First-principles data

## amorphous HfO2 bearing 6.7 OH groups per square nanometer, N atom (bonded to 2 C and Sn, and to Hf of the surface) of intact adsorbed Sn(NMe2)4, coverage 0.84 per nm²
r²SCAN on r²SCAN+rVV10 geometries results
remark: one small patch, and a learned potential made the glass; at best metastable, as a reacted form is lower; a bond of the surface opens
ground-state q_Bader(N): -1.25 e
QTAIM charge of N in the presence of the core hole, including the hole's charge: -1.19 e
extra electrons in the adsorbate's Bader volumes with the core hole relative to the ground state (overestimate of charge transfer): 0.17

## amorphous Si3N4 with 4.3 NH2 and 4.3 NH per nm², reaction N-H* + MoCl5 → N-MoCl4* + HCl at a full inhibitor layer of benzoic acid (bound by PhCOOH + NH2* → C7H5O2* + NH3; 4.3 per nm²), 1.16 nm² cell, gas at 10 Pa
transition-state theory on rev-vdW-DF2//r²SCAN+rVV10 results
remark: not checked against measurements; a higher saddle may lie on the way; an unconfirmed saddle; its edge-sharing tetrahedra may be unusually reactive; one patch of a glass that a learned potential made; the slab has a lower form; with estimated vibrations
activation energy for reaction out of the adsorbed state from the Arrhenius equation at 400 °C: 2.59 eV
log10 of the surface reaction rate constant relative to the adsorbed state, k in s⁻¹, T = 400 °C: -8.7
lg of the reactive collision probability at the surface at 400 °C: -21.9

## hydroxylated bixbyite In2O3(111) surface with 3.4 bridging OH/nm², band of the bend of OH bonded to three In (the lower in wavenumber of 2 such; 3 modes per cell), 1.8 nm² cell
rev-vdW-DF2 results
remark: such values missed their lab check in r2SCAN+rVV10
harmonic vibrational frequency (intensity-weighted average): 564 cm⁻¹

## Si substituting for Mo at the Σ3 (111)[1-10] symmetric tilt grain boundary in bcc Mo, one Si atom per 0.17 nm² of boundary, pulled along its normal at 0 K with the lateral lattice held, 30-site bicrystal 4.5 Å across at its narrowest with boundaries 14 Å apart
PBEsol results
remark: not checked against measurements
relative change in theoretical tensile strength from the clean GB: -21.4 %

## pristine α-Al2O3(0001), band of the antisymmetric deformation of CH3 bonded to N (mixed with the antisymmetric deformation of CH3 bonded to Si; 4 modes per cell) at the reacting site after the step SiMe3(NMe2) → SiMe3* + NMe2*, 1.4 nm² cell
r²SCAN+rVV10 results
remark: such values missed their lab check in r2SCAN+rVV10; the product may have lower forms
harmonic vibrational frequency of the band's lowest mode: 1462 cm⁻¹
ν̃_harm of the band's highest-wavenumber component: 1505 cm⁻¹
harmonic wavenumber for polarization perpendicular to the surface: 1503 cm⁻¹
harmonic IR band position for light polarized parallel to the surface: 1473 cm⁻¹

## F-covered TaSi2(10-12) surface with Si termination (atomic F adlayer), 1.53 nm² cell
r²SCAN+rVV10//rev-vdW-DF2 results
remark: not checked against measurements; the surface itself rearranges; at best metastable in rev-vdW-DF2; may be far too high, as forms that rebuild the surface were set aside
average formation energy per adsorbed species at 21.0 per square nanometre, relative to F2 in the gas phase: -3.98 eV

## aqueous cleavage of the Si-O bond of Si(CH2SiH3)(OH)2-OSiH3 (a cluster model of a low-k film or a silane's monolayer) by acid hydrolysis with H3O⁺, 3 further explicit waters, etchant at 1 mol/L, associative path
LC-ωPBE-D3(BJ)/SMD//B3LYP-D4 results
remark: this method missed its lab check; probably too high, as the hydronium must stay beside the bond
Gibbs free energy barrier at 25 °C (largest rise from the reactants or any preceding minimum): 99.7 kJ/mol
base-10 logarithm of the per-bond Eyring rate in s⁻¹ at 25 °C and an etchant concentration of 1 mol L⁻¹: -4.7

## the gas-phase reaction SnH3Br → SnH3 + Br
CCSD(T)//PBE0-D3(BJ) results
enthalpy of bond dissociation at 298 K: 331.2 kJ/mol

## triclinic KHg (space group P-1), r2SCAN structure, axes a < b < c
r²SCAN + SOC results
resistivity × mean free path (constant MFP, based on direction-averaged conductivity): 50.6 ×10⁻¹⁶ Ω m²

## the Σ11 (113)[1-10] symmetric tilt grain boundary in bcc Ta
PBEsol results
remark: not checked against measurements
separation work: 4.61 J m-2

## diamond cubic Si (space group Fd-3m), interstitial Ta, in its lowest form at each charge
r2SCAN results
acceptor ionization energy (0/−): 0.66 eV
shift per unit pressure of the (0/-1) defect level measured from the valence band edge, ET − EV: -17 meV/GPa
pressure coefficient of EC − ε(0/-1): -1 meV/GPa
measured: Si (Fd-3m): defect level below the conduction band = 0.22 eV (for Ta, acceptor, interstitial)

## aqueous conversion of [Cu(C2H4NO2)(H2O)3]⁺ (square pyramidal, doublet, ligand bound by 1 O on N and 1 carbonyl O, protonated at amide N) to [Cu(C2H4NO2)(H2O)4]⁺ (octahedral, doublet, ligand bound by 1 O on N and 1 carbonyl O, protonated at amide N), balanced by liquid water; ligand, in any protonation state: acetohydroxamate
ωB97M-V/SMD//B3LYP-D4 with no outer waters results
remark: not checked against measurements
change in standard Gibbs free energy at 25 °C: 5.8 kJ/mol

## SiH4 on Si-terminated C54 TiSi2(111) with 8.8 preadsorbed Br atoms per nm², 1.36 nm² cell
optB88-vdW//rev-vdW-DF2 results
remark: the same calculation in rev-vdW-DF2 missed its lab check on clean surfaces; the surface itself rearranges; the layer rearranges into a lower form than its reference; the layer has a lower arrangement that the search missed; the search may have missed a lower arrangement of the layer; may include a further rebuilding of the surface; the layer is metastable
ΔE_ads (negative for stable adsorption): -0.31 eV

## cubic trinickel silicide (space group Pm-3m), neutral vacant Ni site, removed Ni referred to the pure element
PBEsol on rescaled r²SCAN geometries results
remark: not checked against measurements
formation energy E_f: 1.7 eV

## CH3CH2CH2CH3* on Al-terminated θ-CuAl2(001)
detailed balance with unit sticking on optB88-vdW//rev-vdW-DF2 results
remark: the same calculation in rev-vdW-DF2 missed its lab check on binding energies
log₁₀ of the desorption rate coefficient in s⁻¹ at 200 °C: 11.1
log₁₀ of the desorption rate coefficient in s⁻¹ at 300 °C: 11.8
log₁₀ of the desorption rate coefficient in s⁻¹ at 400 °C: 12.2

## gaseous MgI, name: magnesium monoiodide
binary-encounter-Bethe (BEB) theory on Hartree-Fock orbitals with an ωB97M-V threshold results
remark: not checked against measurements
total electron-impact ionization cross section at 8 eV: 0.182 Å²
total electron-impact ionization cross section at 10 eV: 0.880 Å²
total electron-impact ionization cross section at 12 eV: 2.39 Å²
total electron-impact ionization cross section at 15 eV: 4.53 Å²
total electron-impact ionization cross section at 20 eV: 6.83 Å²
total electron-impact ionization cross section at 30 eV: 8.88 Å²

## mixed-dimer (2×4) reconstruction of clean InP(001), reaction In(CH3)3(g) → In(CH3)2* + CH3* (dissociative adsorption; In(CH3)2 goes to the P atom and CH3 to the In atom) at the two atoms of one dimer (bare In and bare P), 2.77 nm² cell
HSE06-D3(BJ)//r²SCAN+rVV10 results
remark: not checked against measurements
adsorption energy before reaction (negative if bound): -1.08 eV
energy of reaction, from isolated reactants to product: -1.50 eV

## an adlayer of dmap on Cu(111), 0.9 nm² cell, dmap: 1-dimethylamino-2-propoxide
rev-vdW-DF2 results
electron work function at a surface coverage of 4.4 nm⁻²: 3.49 eV
Bader net charge per adsorbed species (mean) at 4.4/nm²: -0.58 e

## hydrogenated amorphous silicon carbonitride (SiCN:H) with 39% H (modelled as Si36N22C28H54), reaction Si-H + H2O → Si-OH + H2 of one molecule with one Si-H bond, at one 1.48 Å bond picked for a low product, with the attacked Si bonded to 2 H, 1 N and 1 C, and the leaving H to 1 Si
r²SCAN on r²SCAN+rVV10 geometries results
remark: the same calculation in r2SCAN+rVV10 missed its lab check on reaction energies; the glass is a bond-switching model
reaction energy (relative to the gas-phase molecule and pristine glass, by-product in the gas phase, negative if exothermic): -1.19 eV

## reaction CH3C(CH)C(CH2)CH3* + O* → CH3C(C)C(CH2)CH3* + OH* on the Ru(0001) surface
rev-vdW-DF2 results
remark: this method missed its lab check
reaction barrier referenced to the separately adsorbed reactants: 1.45 eV

## the gas-phase dissociative electron attachment e⁻ + (CF3)2CO → CF3C(O)CF2 + F⁻, parent molecule: hexafluoroacetone
ωB97M-V//ωB97X-D3(BJ) results
remark: not checked against measurements
reaction threshold energy from thermochemistry at 0 K: 1.38 eV

## H2 adsorbed on θ-TaN(0001) whose next N layer is fully replaced by NH, coverage 1.12 per nm², intact
rev-vdW-DF2 results
remark: not checked against measurements; an idealized termination
binding energy to the surface (negative if bound): -0.06 eV

## O interstitial near the amorphous Al2O3/amorphous InGaZnO4 interface, 0.8 Å into the amorphous InGaZnO4 from interface 1, bonded to 1 O at charge +2, bonded to 1 Al + 1 Ga + 1 Zn at charge -2
TASK results
remark: one site in one model; shallow levels aren't counted; includes a wider rearrangement of the stack; the defect moves or rebonds away from this site
q(EF = E_VBM), a-InGaZnO4: 2 e
q(EF = E_CBM), a-InGaZnO4: -2 e

## Cl_i defect in amorphous In-Zn oxide, cation ratio In:Zn = 1:5, charge -1, as a chloride ion, with Cl bonded to Zn at 2.45 Å, Zn at 2.46 Å, Zn at 2.51 Å, In at 2.73 Å
r2SCAN results
remark: a learned potential made the glass
highest harmonic LVM wavenumber of the defect in a rigid host: 277 cm⁻¹
AIM charge q(Cl) of that atom: -0.69 e